According to r²SCAN+rVV10, rhombohedral BaSrPtGe (space group R3m, no. 160) has a plasma frequency ωp of 2.44 eV, a square root of the mean-square Fermi velocity of 4.34 ×10⁵ m/s, a λ × ρ0 of 43.8 ×10⁻¹⁶ Ω m², a smallest principal plasma frequency of 0.61 eV, a plasma frequency along the direction where it is highest of 2.96 eV and a resistivity–mean free path product along the best axis of 30.8 ×10⁻¹⁶ Ω m².
According to DFT (r2SCAN), tetragonal Ca2PdCu3Sn4 (space group P-4m2, no. 115) has a plasma frequency ωp of 5.41 eV, a square root of the mean-square Fermi velocity of 7.61 ×10⁵ m/s, a λ × ρ0 of 13.3 ×10⁻¹⁶ Ω m², a smallest principal plasma frequency of 4.01 eV, a plasma frequency along the direction where it is highest of 5.98 eV and a resistivity–mean free path product along the best axis of 11.1 ×10⁻¹⁶ Ω m².
At the DFT (r2SCAN) level, tetragonal Tm2Ni2Sn (space group P4/mbm, no. 127) shows a plasma frequency ωp of 4.23 eV, a square root of the mean-square Fermi velocity of 4.88 ×10⁵ m/s, a λ × ρ0 of 14.6 ×10⁻¹⁶ Ω m², a smallest principal plasma frequency of 3.38 eV, a plasma frequency along the direction where it is highest of 5.57 eV and a resistivity–mean free path product along the best axis of 9.55 ×10⁻¹⁶ Ω m².
According to DFT (r2SCAN), Mg5Pd (space group Cmmm) has a plasma frequency ωp of 6.62 eV, a square root of the mean-square Fermi velocity of 10.8 ×10⁵ m/s, a λ × ρ0 of 12.5 ×10⁻¹⁶ Ω m², a smallest principal plasma frequency of 5.97 eV, a plasma frequency along the direction where it is highest of 6.97 eV and a resistivity–mean free path product along the best axis of 11.5 ×10⁻¹⁶ Ω m².
According to DFT (r2SCAN), BaRh2Sn2 (space group P21/c) has a plasma frequency ωp of 2.11 eV, a square root of the mean-square Fermi velocity of 3.12 ×10⁵ m/s, a λ × ρ0 of 36.5 ×10⁻¹⁶ Ω m², a smallest principal plasma frequency of 1.67 eV, a plasma frequency along the direction where it is highest of 2.31 eV and a resistivity–mean free path product along the best axis of 29.7 ×10⁻¹⁶ Ω m².
According to DFT (r2SCAN), tetragonal Sr2Pd3GaGe4 (space group P-4m2, no. 115) has a plasma frequency ωp of 4.81 eV, a square root of the mean-square Fermi velocity of 6.67 ×10⁵ m/s, a λ × ρ0 of 14.7 ×10⁻¹⁶ Ω m², a smallest principal plasma frequency of 3.12 eV, a plasma frequency along the direction where it is highest of 5.46 eV and a resistivity–mean free path product along the best axis of 11.7 ×10⁻¹⁶ Ω m².
According to DFT (r2SCAN), monoclinic WMo2 (space group C2/m, no. 12) has a plasma frequency ωp of 7.63 eV, a square root of the mean-square Fermi velocity of 8.45 ×10⁵ m/s, a λ × ρ0 of 7.56 ×10⁻¹⁶ Ω m², a smallest principal plasma frequency of 7.49 eV, a plasma frequency along the direction where it is highest of 7.74 eV and a resistivity–mean free path product along the best axis of 7.18 ×10⁻¹⁶ Ω m².
At the DFT (r2SCAN) level, orthorhombic La2Ag2Au (space group Amm2, no. 38) shows a plasma frequency ωp of 3.67 eV, a square root of the mean-square Fermi velocity of 4.49 ×10⁵ m/s, a λ × ρ0 of 17.2 ×10⁻¹⁶ Ω m², a smallest principal plasma frequency of 3.54 eV, a plasma frequency along the direction where it is highest of 3.74 eV and a resistivity–mean free path product along the best axis of 16.5 ×10⁻¹⁶ Ω m².